compound & symmetry & case & method & electron affinity [eV] & experiment \\
\hline
Gd3Y13O24(110) & C2 & outermost layer YO3, subsurface 2 Y, from the bulk band edges & r2SCAN & 0.56 & - \\
CdSiN2(100) & Pna21 & outermost layer N, subsurface CdSi, from the bulk band edges & r2SCAN & 3.53 & - \\
Ca2Mg2As3(10-1) & C2/m & outermost layer Mg, subsurface CaAs2, from the bulk band edges & r2SCAN & 2.86 & - \\
InS & R3m & (0001) surface, ending in S over In, from the bulk band edges & HSE06 & 4.63 & - \\
CuCrHfS4(001) & Imma & outermost layer Hf2S4, subsurface Cu, from the bulk band edges & HSE06 & 4.75 & - \\
SrO2(110) & C2/c & outermost layer O, subsurface Sr, from the bulk band edges & r2SCAN & 1.68 & - \\
melilite-type Sr2ZnSi2O7(100) & - & outermost layer O, subsurface Sr, from the bulk band edges & HSE06 & 2.06 & - \\
3R-LaCuO2(02-21) & - & outermost layer half a plane of La, subsurface O, from the bulk band edges & HSE06 & 0.35 & - \\
tetragonal Ag2HgI4(110) & - & outermost layer half a plane of AgI2, subsurface I, from the bulk band edges & r2SCAN+rVV10 & 4.93 & - \\
K2RuCl6(001) & C2/m & outermost layer KCl2, subsurface Cl, from the bulk band edges & HSE06 & 5.10 & - \\
Bi3GaS6(110) & Cmc21 & outermost layer S, subsurface Bi, from the bulk band edges & HSE06 & 4.22 & - \\
Ag2GaBSe4(101) & I-4 & outermost layer Se, subsurface Ga, from the bulk band edges & HSE06 & 4.05 & - \\
VO(S2O7)(SO4) & P-1 & (01-1) surface plane, outermost layer O, subsurface 2 O, S, O, VO, O, O, O and S, from the bulk band edges & r2SCAN+rVV10 & 8.93 & - \\
inverse spinel NiGa2O4(011) & Imma & outermost layer half a plane of Ni2Ga, subsurface O, from the bulk band edges & r2SCAN+U & 3.03 & - \\
Sb3AsS6 & Pmc21 & (010) surface, ending in S over Sb, S, S and Sb, from the bulk band edges & r2SCAN+rVV10 & 4.89 & - \\
BaPdS2(010) & Cmcm & outermost layer Ba, subsurface 2 S, from the bulk band edges & HSE06 & 2.88 & - \\
ordered Hg0.5Cd0.5Se0.5S0.5(01-18) & R3m & outermost layer CdS (out of HgCdSeS), subsurface HgCdSeS, from the bulk band edges & HSE06 & 5.40 & - \\
C13H14Cl2N2Zn(100) & P21/m & outermost layer Cl (out of C2Cl), subsurface Cl, ZnH2, 2 H, C2H2, N2H2, 2 C (out of C2Cl) and 2 H, from the bulk band edges & r2SCAN+rVV10 & 4.00 & - \\
ordered BeSe0.5S0.5(102) & I-42d & outermost layer Be2SeS, subsurface Be2SeS, from the bulk band edges & HSE06 & 3.03 & - \\
LaYS3 & P21/m & (001) surface, ending in La over S, from the bulk band edges & r2SCAN & 3.70 & - \\
Sr5Sb3F(112) & I4/mcm & outermost layer Sb, subsurface Sr, from the bulk band edges & HSE06 & 2.44 & - \\
chalcopyrite MgGeAs2(101) & - & outermost layer half a plane of As, subsurface Mg, from the bulk band edges & HSE06 & 3.29 & - \\
SrNiRuO6(021) & C2 & outermost layer O, subsurface O and Ni, from the bulk band edges & HSE06 & 5.70 & - \\
Ba3Lu4O9 & R32 & (01-12) surface, ending in O over Ba, from the bulk band edges & r2SCAN & 0.50 & - \\
tetragonal perovskite SrZrO3(001) & - & outermost layer SrO, subsurface ZrO2, from the bulk band edges & r2SCAN & 0.17 & - \\
SrNi2Fe(PO4)3(010) & Imma & outermost layer half a plane of O, subsurface half a plane of SrPO2, half a plane of O and NiO2, from the bulk band edges & r2SCAN+U & 5.20 & - \\
NbFeSb(100) & F-43m & outermost layer half a plane of Fe, subsurface NbSb, from the bulk band edges & r2SCAN & 3.32 & - \\
InIrSe3 & R-3 & (0001) surface, ending in In over 3 Se, from the bulk band edges & r2SCAN+rVV10 & 4.28 & - \\
HgP2(100) & Pna21 & outermost layer Hg, subsurface P, from the bulk band edges & r2SCAN & 3.49 & - \\
BaNb4O11 & P6322 & (10-10) surface, ending in half a plane of Nb2O2 over 2 O and 2 O, from the bulk band edges & HSE06 & 5.08 & - \\
BaCaMgSbAs(100) & Cmc21 & outermost layer BaCaMgSbAs, subsurface BaCaMgSbAs, from the bulk band edges & r2SCAN+rVV10 & 2.95 & - \\
SnS(010) & P212121 & outermost layer half a plane of Sn, subsurface Sn, from the bulk band edges & HSE06 & 3.47 & SnS (Pnma): electron affinity 3.65 eV (single crystal, 300 K, XPS and IPES) \\